Simulation summary

PBEsol ΔSCF on r2SCAN+rVV10 geometries predicts that a Cl atom (bonded to Mo, and to 2 Rh of the surface; one of 2 alike) of intact adsorbed MoCl5 on clean Rh(111) (coverage = 1.01/nm2) (remark: not checked against measurements; includes a rearrangement of the slab) has a ΔBE(Cl 2p3/2) vs. Cl bonded to H in HCl(g) (adsorbate-free surface work function Φ added) of -3.38 eV.
RPBE ΔSCF on r2SCAN+rVV10 geometries gives a Cl atom (bonded to 3 Au of the surface) of the adsorbed product of the step SiH2Cl2 → SiH2Cl* + Cl* on clean Au(111) (coverage = 0.86/nm2) (remark: not checked against measurements; the real surface's full reconstruction is left out; the product may have lower forms) a ΔBE(Cl 2p3/2) vs. Cl bonded to Si in SiH₂Cl₂(g) (adsorbate-free surface work function Φ added) of -3.90 eV.
PBEsol ΔSCF on r2SCAN+rVV10 geometries gives a Cl atom (bonded to Ga of the surface) of reacted Cl2 (split into Cl (on As) and Cl (on Ga)) on bare GaAs(110) (coverage 0.74 per nm²) (remark: not checked against measurements; other products may be lower) a chemical shift ΔE_b of the chlorine 2p3/2 binding energy relative to chlorine bonded to chlorine in Cl₂ vapour of -4.99 eV.
PBEsol ΔSCF on r2SCAN+rVV10 geometries gives a Cl atom (bonded to Si, and to Ga of the surface; Cl-Si 2.13 Å, Cl-surface Ga 2.53 Å; one of 2 alike) of intact adsorbed Si2Cl6 on bare (10-10) face of GaN (coverage = 1.01/nm2) (remark: not checked against measurements; partly dissociated, with a bond stretched by over 18%; at best metastable, as a reacted form is lower) a Cl 2p3/2 XPS chemical shift referenced to the Cl atom bonded to Si in the free Si₂Cl₆ molecule of -1.12 eV.